At the optB88-vdW level, monoclinic ordered Bi₃Sb₂Se₀.₅S₀.₅ in C2/m (remark: doubtful: it includes the strain energy of another functional's geometry) shows an excess enthalpy over a mechanical mixture of Immm Bi₃Sb₂Se and Immm Bi₃Sb₂S of 0.652 meV atom⁻¹.